First-principles data

rhombohedral Al4InP3As2 [R3m] (at 1.5 GPa) was studied in DFT-PBEsol (remark: without LO-TO splitting), where its highest Γ-point phonon frequency equals 463 cm⁻¹.
Within rev-vdW-DF2, tetragonal NiZr3 [P4/mmm] (remark: without LO-TO splitting) is found to have a highest Γ-point phonon frequency of 211 cm⁻¹.
Within DFT-r2SCAN, monoclinic LuRb2SbTe4 [P2/m] (remark: without LO-TO splitting) is found to have a highest Γ-point phonon frequency of 151 cm⁻¹.
orthorhombic CsHO [Cmc21] was studied in DFT-HSE06 (remark: without LO-TO splitting), where its highest Γ-point phonon frequency equals 3754 cm⁻¹.
Ca2HfZrP4 [P2/m] (on the lattice of Sr2HfZrP4) was studied in DFT-PBEsol (remark: without LO-TO splitting), where its highest Γ-point phonon frequency equals 305 cm⁻¹.
cubic PtMoTi2 [Fm-3m] (on the lattice of Hf2MoPt) was studied in DFT-r2SCAN (remark: without LO-TO splitting), where its highest Γ-point phonon frequency equals 201 cm⁻¹.
Within DFT-PBEsol, tetragonal GaTiMg2 [P4/mmm] (remark: without LO-TO splitting) is found to have a highest Γ-point phonon frequency of 336 cm⁻¹.
Ga5As4Sb [Cm] was studied in DFT-r2SCAN (remark: without LO-TO splitting), where its highest Γ-point phonon frequency equals 262 cm⁻¹.
Sn2Si3C4Ge [R3m] (at 3 GPa) was studied in DFT-PBEsol (remark: without LO-TO splitting), where its highest Γ-point phonon frequency equals 828 cm⁻¹.
tetragonal CuCaPN [P4/nmm] was studied in MACE-MPA-0 (machine-learned potential) (remark: without LO-TO splitting), where its highest Γ-point phonon frequency equals 974 cm⁻¹.
Within DFT-HSE06, CuAl2-type In2Ag (-3% biaxial strain in the (001) plane, other dimensions held) (remark: without LO-TO splitting) is found to have a highest Γ-point phonon frequency of 188 cm⁻¹.
Within DFT-PBEsol, orthorhombic PtRhIrTi [Pmmm] (-1.5% uniaxial strain along [100]) (remark: without LO-TO splitting) is found to have a highest Γ-point phonon frequency of 227 cm⁻¹.
Within DFT-PBEsol, B2 MnRh (remark: without LO-TO splitting) is found to have a highest Γ-point phonon frequency of 232 cm⁻¹.
Zn5GaSn [P4/mmm] was studied in DFT-PBEsol (remark: without LO-TO splitting), where its highest Γ-point phonon frequency equals 188 cm⁻¹.
Within DFT-r2SCAN, BaPbF6 [R-3] (+2.25% shear strain between [1-100] and [0001]) (remark: without LO-TO splitting) is found to have a highest Γ-point phonon frequency of 514 cm⁻¹.
trigonal Sn2ZrS4Se2 [P3m1] (at 2 GPa) was studied in PET-OMat-S+D3(BJ) (machine-learned potential) (remark: without LO-TO splitting), where its highest Γ-point phonon frequency equals 352 cm⁻¹.
ScZn3InO6 [R3m] was studied in DFT-PBEsol (remark: without LO-TO splitting), where its highest Γ-point phonon frequency equals 665 cm⁻¹.
Within HSEsol, AgSi [Immm] (remark: without LO-TO splitting) is found to have a highest Γ-point phonon frequency of 414 cm⁻¹.
tetragonal Rh2TiHf3 [P4mm] (-2.25% biaxial strain in the (001) plane, other dimensions held) was studied in PET-OMAD-S (machine-learned potential) (remark: without LO-TO splitting), where its highest Γ-point phonon frequency equals 273 cm⁻¹.
Within DFT-r2SCAN, Ba2NF [R-3m] (remark: without LO-TO splitting) is found to have a highest Γ-point phonon frequency of 391 cm⁻¹.
tetragonal WTa4 [I4/m] was studied in DFT-r2SCAN (remark: without LO-TO splitting), where its highest Γ-point phonon frequency equals 166 cm⁻¹.
La5LuIn2N2 [I4/mmm] was studied in HISS (remark: without LO-TO splitting), where its highest Γ-point phonon frequency equals 409 cm⁻¹.
Within DFT-PBEsol, tetragonal MgInZr2 [P4/mmm] (remark: without LO-TO splitting) is found to have a highest Γ-point phonon frequency of 245 cm⁻¹.
Ba2ScZrO6 [Fm-3m] was studied in MACE-MPA-0 (machine-learned potential) (remark: without LO-TO splitting), where its highest Γ-point phonon frequency equals 702 cm⁻¹.
Within DFT-r2SCAN, L12 Ni3Pt (+0.5% biaxial strain in the (001) plane) (remark: without LO-TO splitting) is found to have a highest Γ-point phonon frequency of 254 cm⁻¹.
VSe2 [P63/mmc] (on the lattice of VS2) was studied in rVV10 (remark: without LO-TO splitting), where its highest Γ-point phonon frequency equals 360 cm⁻¹.
cubic AuPt6Sb [Fm-3m] was studied in vdW-DF-C09 (remark: without LO-TO splitting), where its highest Γ-point phonon frequency equals 184 cm⁻¹.
Within PET-OMat-S (machine-learned potential), rhombohedral InGa3BBi5 [R3m] (remark: without LO-TO splitting) is found to have a highest Γ-point phonon frequency of 439 cm⁻¹.
monoclinic AgSbS [C2/m] (at 3 GPa) was studied in DFT-HSE06 (remark: without LO-TO splitting), where its highest Γ-point phonon frequency equals 310 cm⁻¹.
Within DFT (LDA), Ag4Hg [Immm] (remark: without LO-TO splitting) is found to have a highest Γ-point phonon frequency of 176 cm⁻¹.
Within rVV10, HfWSe2Te2 [P-6m2] (remark: without LO-TO splitting) is found to have a highest Γ-point phonon frequency of 260 cm⁻¹.
Within DFT-r2SCAN, Si6CSn2Ge3 [C2] (+0.8% biaxial strain in the (001) plane) (remark: without LO-TO splitting) is found to have a highest Γ-point phonon frequency of 627 cm⁻¹.